Computed values

Within DD-PBE0 on HSE06 geometries, Pd_Ge in tetragonal GeO2 (charge -1, spin 1/2, about C2h symmetry, nucleus: Ge with 6 O at 1.86 to 1.92 Å, 3.43 Å from the atom with the most spin, mean of 2 alike) is found to have a quadrupole coupling eQVzz/h of ⁷³Ge of 12.2 MHz and a net spin on the atom (in its Voronoi cell) of 0.001 electrons.